Computed values

Task: estimate the HSE06 result for Cu2S in P43212.
Answer: calculated least direct gap 1.95 eV
Experimentally, Cu2S (γ) has a smallest direct gap of 1.83 eV (film, 300 K, transmission and reflection).